DFT (PBEsol) gives LaPb2TaO6 in C2/m an electron effective mass of 0.36 m_e. DFT-LDA gives GaAlNP in P3m1 (remark: doubtful) a C44 of 51.30 GPa, a polycrystalline Poisson's ratio ν (Hill average) of 0.283, a calculated Vickers hardness (empirical relation) of 8.551 GPa, a polycrystalline P-wave velocity of 6.953 km s⁻¹, a S-wave velocity of the polycrystalline material of 3.826 km s⁻¹ and a Debye temperature derived from elastic moduli of 512.5 K.